First-principles data

crystal  symmetry  case  theory  result  lab value
MgCdO2  I-42d  -  DFT-r2SCAN  ρ_calc 5.040 g/cc; mean nearest-neighbor separation 2.028 angstrom; unit cell dimension a 4.865 angstrom; lattice parameter c 9.392 angstrom; average O-site bond length (4 nearest neighbors) 2.090 angstrom  -
MoAgPt  No. 107  -  DFT-r2SCAN  ρ_calc 13.93 g/cc; mean nearest-neighbor separation 2.725 angstrom; unit cell dimension a 2.774 angstrom; lattice parameter c 12.36 angstrom; average Ag-site bond length (12 nearest neighbors) 2.871 angstrom  -
ordered Sc0.5Al0.5N  No. 12  -  DFT-PBEsol  ρ_calc 4.225 g/cc; mean nearest-neighbor separation 2.093 angstrom; unit cell dimension a 10.03 angstrom; length of lattice vector b 3.022 angstrom; lattice parameter c 5.259 angstrom; β (conventional cell) 99.47 deg  -
Sc2S2Se  R-3m  -  HSE06+D3  ρ_calc 3.393 g/cc; mean nearest-neighbor separation 2.547 angstrom; unit cell dimension a 3.780 angstrom; lattice parameter c 27.65 angstrom; average Sc-site bond length (6 nearest neighbors) 2.655 angstrom  -
LiAg3Ge2O6  No. 4  -  DFT-HSE06  ρ_calc 5.782 g/cc; mean nearest-neighbor separation 1.887 angstrom; unit cell dimension a 4.702 angstrom; length of lattice vector b 10.35 angstrom; lattice parameter c 6.751 angstrom; β (conventional cell) 91.11 deg  -
Hf4AlPC2  No. 187  -  DFT-r2SCAN  ρ_calc 10.40 g/cc; mean nearest-neighbor separation 2.425 angstrom; unit cell dimension a 3.343 angstrom; lattice parameter c 13.13 angstrom; average Al-site bond length (12 nearest neighbors) 3.168 angstrom  -
In3Al2N3As2  R3m  -  DFT-r2SCAN  ρ_calc 5.452 g/cc; mean nearest-neighbor separation 2.165 angstrom; unit cell dimension a 3.660 angstrom; lattice parameter c 46.49 angstrom; average N-site bond length (4 nearest neighbors) 2.167 angstrom  -
Ti5VC3N3  No. 156  -  DFT-r2SCAN  ρ_calc 5.302 g/cc; mean nearest-neighbor separation 2.118 angstrom; unit cell dimension a 3.005 angstrom; lattice parameter c 14.75 angstrom; average V-site bond length (6 nearest neighbors) 2.096 angstrom  -
Ba2SrCaS4  No. 65  -  DFT-r2SCAN  ρ_calc 3.723 g/cc; mean nearest-neighbor separation 3.062 angstrom; unit cell dimension a 8.750 angstrom; length of lattice vector b 12.36 angstrom; lattice parameter c 4.376 angstrom; mean Sr–neighbor distance (6 nearest neighbors) 3.145 angstrom  -
Nb6V  No. 12  -  DFT-r2SCAN  ρ_calc 8.302 g/cc; mean nearest-neighbor separation 2.786 angstrom; unit cell dimension a 10.29 angstrom; length of lattice vector b 3.263 angstrom; lattice parameter c 7.331 angstrom; β (conventional cell) 98.74 deg  -
Fe2Zn3  No. 164  -  DFT-r2SCAN  ρ_calc 6.954 g/cc; mean nearest-neighbor separation 2.435 angstrom; unit cell dimension a 4.131 angstrom; lattice parameter c 4.974 angstrom; average distance from the Zn site to the atoms in its nearest-neighbour shell 2.691 angstrom  -
Cr3Co6In2Ga  Immm  -  DFT-r2SCAN  ρ_calc 8.941 g/cc; mean nearest-neighbor separation 2.478 angstrom; unit cell dimension a 4.124 angstrom; length of lattice vector b 5.880 angstrom; lattice parameter c 12.39 angstrom; mean In–neighbor distance (8 nearest neighbors) 2.574 angstrom  -
tantalum digermanide  No. 139  -  DFT-r2SCAN  ρ_calc 11.22 g/cc; mean nearest-neighbor separation 2.761 angstrom; unit cell dimension a 3.378 angstrom; lattice parameter c 8.459 angstrom; average Ta-site bond length (10 nearest neighbors) 2.778 angstrom  TaGe2 (CrSi2 type, P6222): density = 11.28 g/cm³ (pycnometric)
Ca3SrNb2O9  No. 164  -  DFT-HSE06  ρ_calc 3.975 g/cc; mean nearest-neighbor separation 2.076 angstrom; unit cell dimension a 5.659 angstrom; lattice parameter c 8.098 angstrom; average distance from the Ca site to the atoms in its nearest-neighbour shell 2.746 angstrom  -
Y3AlIn2O9  No. 9  -  DFT-r2SCAN  ρ_calc 5.615 g/cc; mean nearest-neighbor separation 2.027 angstrom; unit cell dimension a 10.65 angstrom; length of lattice vector b 6.150 angstrom; lattice parameter c 12.06 angstrom; β (conventional cell) 91.03 deg  -
AlBr2I  No. 2  external pressure of 6 GPa  r²SCAN+D3(BJ)  ρ_calc 4.938 g/cc; mean nearest-neighbor separation 2.337 angstrom; shortest bond length from I to its first coordination sphere 2.531 angstrom; d_max from I to its first coordination shell 2.531 angstrom; volumetric strain -30.01 %  -
La4RuZn  No. 65  -  DFT-r2SCAN  ρ_calc 5.661 g/cc; mean nearest-neighbor separation 2.841 angstrom; unit cell dimension a 9.876 angstrom; length of lattice vector b 10.31 angstrom; lattice parameter c 4.160 angstrom; average Zn-site bond length (6 nearest neighbors) 3.106 angstrom  -
LiZrIrSn  F-43m  -  DFT-r2SCAN  ρ_calc 10.09 g/cc; mean nearest-neighbor separation 2.797 angstrom; unit cell dimension a 6.459 angstrom; average Zr-site bond length (8 nearest neighbors) 2.797 angstrom  -
Cs2AuP  No. 63  -  DFT-r2SCAN  ρ_calc 5.830 g/cc; mean nearest-neighbor separation 3.026 angstrom; unit cell dimension a 10.96 angstrom; length of lattice vector b 7.664 angstrom; lattice parameter c 6.698 angstrom; mean P–neighbor distance (2 nearest neighbors) 2.402 angstrom  -
Sr2PdPtH8  No. 12  -  DFT-r2SCAN  ρ_calc 5.439 g/cc; mean nearest-neighbor separation 1.808 angstrom; unit cell dimension a 8.221 angstrom; length of lattice vector b 4.981 angstrom; lattice parameter c 8.227 angstrom; β (conventional cell) 118.5 deg  -
NaOsF6  No. 166  -  DFT-HSE06  ρ_calc 4.731 g/cc; mean nearest-neighbor separation 1.989 angstrom; unit cell dimension a 7.388 angstrom; lattice parameter c 7.289 angstrom  -
Hf4IrAu  No. 123  -  DFT-PBEsol  ρ_calc 15.99 g/cc; mean nearest-neighbor separation 2.874 angstrom; unit cell dimension a 3.229 angstrom; lattice parameter c 10.99 angstrom; average distance from the Hf site to the atoms in its nearest-neighbour shell 3.057 angstrom  -
Pd  Fm-3m  +1.2% uniaxial strain along [110]  DFT-r2SCAN  ρ_calc 11.81 g/cc; mean nearest-neighbor separation 2.759 angstrom; shortest bond length from Pd to its first coordination sphere 2.759 angstrom; d_max from Pd to its first coordination shell 2.797 angstrom; average lateral strain -0.469 %  unstrained Pd (cubic, Fm-3m): density = 12 g/cm³ (293 K)
Ta4TeSe7  P3m1  -  r²SCAN+D3(BJ)  ρ_calc 8.530 g/cc; mean nearest-neighbor separation 2.605 angstrom; unit cell dimension a 7.016 angstrom; lattice parameter c 6.413 angstrom; mean Se–neighbor distance (3 nearest neighbors) 2.592 angstrom; mean Te–neighbor distance (3 nearest neighbors) 2.781 angstrom  -
TiRh2Ga  I4/mmm  -  DFT-r2SCAN  ρ_calc 9.570 g/cc; mean nearest-neighbor separation 2.644 angstrom; unit cell dimension a 4.093 angstrom; lattice parameter c 6.699 angstrom; average Ti-site bond length (12 nearest neighbors) 2.728 angstrom  -
dititanium nitride  No. 164  -  DFT-r2SCAN  ρ_calc 4.921 g/cc; mean nearest-neighbor separation 2.089 angstrom; unit cell dimension a 2.991 angstrom; lattice parameter c 4.780 angstrom; average Ti-site bond length (3 nearest neighbors) 2.089 angstrom  Ti2N (P42/mnm): density = 4.913 g/cm³ (X-ray density)
nickel monoaluminide  No. 198  -  DFT-r2SCAN  ρ_calc 5.938 g/cc; mean nearest-neighbor separation 2.389 angstrom; unit cell dimension a 4.576 angstrom; average Al-site bond length (7 nearest neighbors) 2.452 angstrom  NiAl (Pm-3m): density = 5.86 g/cm³
MgCdSn2P4  No. 82  -  DFT-r2SCAN  ρ_calc 4.099 g/cc; mean nearest-neighbor separation 2.530 angstrom; unit cell dimension a 5.915 angstrom; lattice parameter c 11.54 angstrom; average Sn-site bond length (4 nearest neighbors) 2.520 angstrom  -
AlTlSb2  No. 122  -  DFT-r2SCAN  ρ_calc 5.963 g/cc; mean nearest-neighbor separation 2.731 angstrom; unit cell dimension a 6.427 angstrom; lattice parameter c 12.81 angstrom; average Sb-site bond length (4 nearest neighbors) 2.784 angstrom  -
Cs4GaI5  No. 79  -  DFT-r2SCAN  ρ_calc 3.738 g/cc; mean nearest-neighbor separation 3.521 angstrom; unit cell dimension a 11.92 angstrom; lattice parameter c 7.726 angstrom; average Cs-site bond length (6 nearest neighbors) 3.867 angstrom  -
Si2I  No. 166  -  r²SCAN+rVV10  ρ_calc 3.790 g/cc; mean nearest-neighbor separation 2.400 angstrom; unit cell dimension a 3.932 angstrom; lattice parameter c 35.94 angstrom; average distance from the I site to the atoms in its nearest-neighbour shell 2.458 angstrom  -
TiCoNiAl  No. 216  -  DFT-r2SCAN  ρ_calc 6.367 g/cc; mean nearest-neighbor separation 2.536 angstrom; unit cell dimension a 5.856 angstrom; average Co-site bond length (8 nearest neighbors) 2.536 angstrom  -